DFT-r2SCAN run on In2Mn6O9 (space group No. 162) finished: ΔEf = -1.81 eV atom⁻¹
DFT-r2SCAN run on Ba2CSb3Th3(10-10) slab (space group No. 193) finished: electron work function = 3.29 eV